DFT results

[r2SCAN ΔSCF on r2SCAN+rVV10 geometries] hydroxylated α-cristobalite SiO₂(101) (single silanols, 4.9 OH/nm²), C atom (in a molecule with no bond to the surface; bonded to 3 H and C; one of 2 alike) of intact adsorbed SiHMe(OEt)2, coverage 0.61 per nm² (remark: its lab check passed, but had no case like this): EB(C 1s) (adsorbate-free surface E_vac = 0, calibrated to one experimental line) = 290.55 eV
[RPBE ΔSCF on r2SCAN+rVV10 geometries] bare Cu(111), C atom (in C2H6Al; bonded to 3 H and Al; one of 2 alike) of the adsorbed product of the step AlHMe2 → AlMe2* + H*, coverage 1.14 per nm² (remark: its lab check passed, but had no case like this; the product may have lower forms): binding energy of the C 1s photoemission line (zero at the Fermi level, calibrated using one measured line) = 283.11 eV
[r2SCAN ΔSCF on r2SCAN+rVV10 geometries] hydroxylated α-Al2O3(0001), with 15.3 bridging OH per nm², C atom (in C9H24N3Zr; bonded to 3 H and N; one of 3 alike) of the adsorbed product of the step O-H* + Zr(NEtMe)4 → O-Zr(NEtMe)3* + HNEtMe, coverage 0.73 per nm² (remark: its lab check passed, but had no case like this; the product may have lower forms): EB(C 1s) (adsorbate-free surface E_vac = 0, calibrated to one experimental line) = 289.35 eV
[r2SCAN ΔSCF on r2SCAN+rVV10 geometries] hydroxylated monoclinic HfO₂(001) surface (7.6 bridging OH/nm²), C atom (bonded to H and 2 C; one of 3 alike) of intact adsorbed pyridine, coverage 0.95 per nm² (remark: its lab check passed, but had no case like this): EB(C 1s) (adsorbate-free surface E_vac = 0, calibrated to one experimental line) = 290.70 eV
[r2SCAN ΔSCF on r2SCAN+rVV10 geometries] pristine Ru(0001), C atom (bonded to O and Co, and to 3 Ru of the surface; one of 4 alike) of intact adsorbed dicobalt hexacarbonyl tert-butylacetylene, coverage 0.63 per nm² (remark: its lab check passed, but had no case like this; partly dissociated, with a bond stretched by over 18%): binding energy of the C 1s photoemission line (zero at the Fermi level, calibrated using one measured line) = 285.25 eV
[r2SCAN ΔSCF on r2SCAN+rVV10 geometries] clean, distorted cubic TaN(100) surface, C atom (bonded to H, C and S, and to Ta of the surface; one of 2 alike) of intact adsorbed thiophene, coverage 0.65 per nm² (remark: its lab check passed, but had no case like this; the thin slab distorts; the surface is metastable, as it has a lower form; the slab is probably too thin, so it may be 0.4 eV off): binding energy of the C 1s photoemission line (zero at the Fermi level, calibrated using one measured line) = 284.65 eV
[PBEsol ΔSCF on r2SCAN+rVV10 geometries] clean β-Si₃N₄(0001) surface, C atom (bonded to 3 H and N; C-N 1.44 Å; one of 2 alike) of intact adsorbed Ti(NMe2)4, coverage 0.67 per nm² (remark: its lab check passed, but had no case like this; the surface is metastable, as it has a lower form; at best metastable, as a reacted form is lower): EB(C 1s) (adsorbate-free surface E_vac = 0, calibrated to one experimental line) = 292.53 eV
[HSE06 ΔSCF on r2SCAN+rVV10 geometries] clean (1̄11)-oriented monoclinic ZrO₂ surface, C atom (bonded to 2 C and F) of intact adsorbed hexafluorobutadiene, coverage 0.75 per nm² (remark: its lab check passed, but had no case like this; at best metastable, as a reacted form is lower): EB(C 1s) (adsorbate-free surface E_vac = 0, calibrated to one experimental line) = 292.44 eV